TiAl2MgO6 (R3, No. 146), Si-on-Al substitution (SiAl), 3a (0, 0, 0.21)
functional: r2SCAN with HSE06 band edges
emission width at 300 K (hole capture at charge 0): 0.48 eV